Calculated properties

With r2SCAN+DMFT at 600 K with a fixed double counting, we obtain for cubic intermetallic Ti2FePd [Fm-3m] (double counting: fixed, bands: r2scan, kelvin: 600) a magnetic ions' share of the states at the poorer edge of the gap by DMFT, taken as 0 if there is no gap or a wide band sets it of 0.00 %.

Calculations on orthorhombic calcium niobium oxide (CaNb2O4) [Pbcm] (element: Li) with r2SCAN meta-GGA yield a calculated band gap once filled with Li of 0.00 eV.

With r2SCAN+U, we obtain for TiNb2O4 [C2/m] a volume of 12 Å³ per atom.

Calculations on triclinic cobalt chromium zirconium oxide (CoCrZrO5) [P-1] with r2SCAN+U yield a density of 5.64 g/cm³ and an energy above competing phases of 53 meV/atom.

With r2SCAN meta-GGA, we obtain for the (113) facet of tetragonal intermetallic Ti2CrAl5 [P4/mmm] a surface energy of 1.7 J/m².

With r2SCAN+U, we obtain for Sr3VO5 [I-42d] a density of 5.09 g/cm³ and an energy above competing phases of 16 meV/atom.

Calculations on monoclinic silver iron sulfide (Ag2Fe4S7) [P21] with HSE06 hybrid DFT yield a calculated least direct gap of 1.22 eV.

Calculations on In2V2Te5 [P3m1] with r2SCAN+rVV10 yield a calculated band gap of 0.0 eV.